Simulation summary

Task: estimate the HSE06+D3 result for SeS in P1 (+3% biaxial strain in the (010) plane, other dimensions held).
Answer: average nearest-neighbor distance 2.155 Å, distance from sulfur to the closest atom in its first coordination shell 2.039 Å and d_max from S to its first coordination shell 2.221 Å

Task: estimate the r²SCAN result for Ta₄Mo₃ in P6/mmm, No. 191.
Answer: crystal density 13.77 g cm⁻³, average nearest-neighbor distance 2.690 Å, unit-cell edge length a 5.139 Å, c-axis lattice parameter 5.334 Å and average bond length from Mo to its 4 closest atoms 2.570 Å

Q: What does r²SCAN+SOC give for CuGaAl in P4/nmm?
A: The E_form is -0.16 eV atom⁻¹.

Q: What does rVV10 give for SnGe3O6 in R3?
A: The hole conductivity effective mass (directional harmonic mean) is 1.405 m₀, the Voigt–Reuss–Hill shear modulus is 23.18 GPa, the VRH Young's modulus is 59.55 GPa, the maximum zone-centre vibrational frequency of the computational cell is 601.7 cm⁻¹, the mixing energy relative to Sn₂O₃ and Ge₂O₃ in the R3̄ structure is 48.04 meV per atom and the ν (Hill average) is 0.285.

Task: estimate the r²SCAN result for BeZnSe₂ in I4̄2d, No. 122 (on the lattice of BeCdSe2).
Answer: average nearest-neighbor distance 2.389 Å and average of the 4 shortest interatomic distances from the Zn site 2.539 Å

Q: What does HSE give for Li4BaP2 in R-3m (on the lattice of Li4BaAs2)?
A: The calculated electronic band gap is 1.44 eV.

Q: What does r²SCAN give for YTl₂BiSe₄ in P2/m, No. 10?
A: The CBM effective mass is 0.23 m₀.

Task: estimate the GGA-PBEsol result for La2Pb2S3OCl2 in Pm.
Answer: hole conductivity effective mass (directional harmonic mean) 1.642 m₀ and maximum zone-centre vibrational frequency of the computational cell 428.6 cm⁻¹

Q: What does PET-MAD-S 1.6 (machine-learned potential) give for AlGeO₃ in P3̄1m, No. 162?
A: The bulk elastic modulus is 134 GPa.

Q: What does Stillinger-Weber (force field) give for Cd₂SeTe in I4̄2d, No. 122?
A: The minimum optical phonon frequency ω_min at the Γ point (imaginary modes negative) is 82.38 cm⁻¹.

Q: What does r²SCAN+D3(BJ) give for Bi2Te3-type In₂Te₃ in R3̄m, No. 166 (+4.5% uniaxial strain along [11-20]) (remark: without LO-TO splitting)?
A: The ω_max(Γ) is 153 cm⁻¹.

Q: What does GGA-PBEsol give for RbAlSe2 in R-3m?
A: The bulk elastic modulus is 46 GPa.